Relaxed structures from a DFT study of In on Ga's site next to Mn on Ga's site in GaN (P63mc)

They can include metastable forms, forms that only their symmetry keeps from distorting, and reference structures, such as a clean host or a free molecule. Many lattices were held, and may come from another functional. Learned potentials proposed many of the starting structures, and made any amorphous part.

A supercell with the defect (76 Ga, 1 In, 1 Mn and 78 N atoms, charge -1, net moment 5 μB), relaxed in HSE06:
156
Lattice="11.1438 -2.7574 5.1846 -1.592 -8.2721 10.3692 6.3679 -5.5148 -10.3692" pbc="T T T"
N 7.96 -6.436 -8.419
Ga 6.378 -7.367 -7.778
N 6.376 -7.361 -5.824
N 12.729 -7.36 -5.839
N 9.555 -7.348 -5.827
N 4.788 -4.623 -5.82
Ga 6.372 -9.199 -5.191
Ga 9.557 -9.184 -5.184
Ga 4.785 -6.448 -5.186
Ga 7.962 -6.434 -5.187
Ga 11.146 -6.433 -5.193
N 14.326 -6.582 -3.286
N 6.371 -9.194 -3.235
N 9.551 -9.193 -3.23
N 12.721 -9.217 -3.231
N 15.929 -9.22 -3.226
N 4.782 -6.44 -3.232
N 7.959 -6.435 -3.232
N 11.142 -6.442 -3.246
N 3.183 -3.697 -3.198
N 6.353 -3.676 -3.231
Ga 4.78 -10.115 -2.603
Ga 7.96 -10.116 -2.596
Ga 11.134 -10.123 -2.591
Ga 14.323 -10.113 -2.59
Ga 6.37 -7.359 -2.593
Ga 9.552 -7.354 -2.591
Ga 12.718 -7.384 -2.594
Ga 15.928 -7.389 -2.587
Ga 4.773 -4.602 -2.583
Ga 7.941 -4.595 -2.591
N 4.786 -10.114 -0.653
N 3.188 -7.34 -0.655
N 11.035 -4.656 -0.687
N 6.367 -12.855 -0.611
N 7.96 -10.117 -0.641
N 11.143 -10.117 -0.637
N 14.323 -10.107 -0.636
N 6.366 -7.357 -0.639
N 9.539 -7.375 -0.64
N 12.735 -7.355 -0.64
N 4.771 -4.598 -0.631
N 7.929 -4.598 -0.639
N 3.195 -1.847 -0.616
Ga 11.143 -11.952 0.004
Ga 4.773 -11.946 0.004
Ga 7.957 -11.948 0.006
Ga 14.319 -11.941 0.004
Ga 3.209 -9.175 -0.026
Ga 6.374 -9.194 -0.003
Ga 9.549 -9.198 -0.003
Ga 12.732 -9.186 -0.003
Ga 14.341 -6.456 0.035
Ga 4.78 -6.432 0.002
Ga 7.961 -6.434 -0.006
Ga 11.133 -6.429 -0.009
Ga 3.181 -3.679 0.005
Ga 6.359 -3.677 0.004
Ga 9.544 -3.69 -0.009
Ga 1.592 -0.923 -0.017
N 6.4 -9.187 1.95
N 9.56 -9.191 1.95
N 12.737 -9.19 1.949
N 3.313 -9.117 1.899
N 1.604 -6.435 1.943
N 9.554 -14.706 1.953
N 4.769 -11.945 1.96
N 7.96 -11.947 1.958
N 11.146 -11.95 1.959
N 14.325 -11.947 1.96
N 4.798 -6.411 1.955
N 7.964 -6.431 1.951
N 11.142 -6.436 1.954
N 3.185 -3.678 1.96
N 6.371 -3.672 1.956
N 9.549 -3.681 1.953
Ga 6.365 -12.872 2.586
Ga 9.548 -12.87 2.586
Ga 12.737 -12.868 2.603
Ga 4.814 -10.101 2.597
Ga 7.976 -10.11 2.592
Ga 11.149 -10.106 2.584
Ga 14.329 -10.104 2.583
Ga 12.728 -7.352 2.599
Ga 3.21 -7.326 2.595
Ga 6.377 -7.35 2.591
Ga 9.556 -7.35 2.587
Ga 1.597 -4.603 2.599
Ga 4.782 -4.584 2.596
Ga 7.963 -4.593 2.59
Ga 11.147 -4.596 2.609
Ga 3.183 -1.837 2.587
Ga 6.369 -1.837 2.584
N 14.339 -15.634 4.534
N 6.364 -12.871 4.54
N 9.541 -12.87 4.532
N 4.809 -10.109 4.55
N 7.97 -10.109 4.541
N 11.146 -10.096 4.531
N 3.192 -7.355 4.55
N 6.372 -7.351 4.547
N 9.548 -7.349 4.541
N 1.61 -4.579 4.549
N 4.778 -4.595 4.549
N 7.958 -4.593 4.547
N 12.735 -12.866 4.567
N 12.73 -7.353 4.553
N 11.131 -4.609 4.572
N 1.691 -10.167 4.678
Ga 12.738 -14.735 5.158
Ga 4.772 -11.948 5.181
Ga 7.95 -11.948 5.176
Ga 11.117 -11.932 5.165
Ga 3.211 -9.195 5.222
Ga 6.383 -9.19 5.189
Ga 9.552 -9.184 5.18
Ga 12.74 -9.19 5.182
Ga 1.586 -6.431 5.18
Ga 4.775 -6.435 5.187
Ga 7.96 -6.43 5.185
Ga 11.14 -6.44 5.195
Ga 6.367 -3.678 5.185
Ga 9.553 -3.682 5.191
N 7.914 -11.94 7.12
N 11.006 -11.87 7.089
N 6.365 -9.188 7.142
N 9.524 -9.161 7.123
N 1.592 -6.435 7.143
N 4.771 -6.441 7.142
N 7.951 -6.429 7.138
N 11.146 -6.448 7.148
N 3.198 -9.189 7.175
Ga 9.493 -12.867 7.775
In 12.728 -12.862 7.79
Ga 1.586 -10.112 7.784
Ga 4.78 -10.112 7.788
Ga 7.957 -10.109 7.775
Ga 11.117 -10.062 7.778
Ga -0.001 -7.359 7.794
Ga 3.177 -7.355 7.786
Ga 6.364 -7.353 7.779
Ga 9.54 -7.343 7.785
N 4.781 -10.11 9.742
N 7.957 -10.11 9.73
N 11.145 -9.986 9.684
N 3.182 -7.351 9.742
N 6.364 -7.353 9.734
N 9.535 -7.327 9.735
Mn 11.114 -11.932 10.402
Ga 3.185 -9.194 10.37
Ga 6.374 -9.192 10.372
Ga 9.56 -9.182 10.36
N 6.373 -9.188 12.328
N 9.554 -9.189 12.32
N 11.138 -11.948 12.47
Ga 7.971 -10.117 12.95
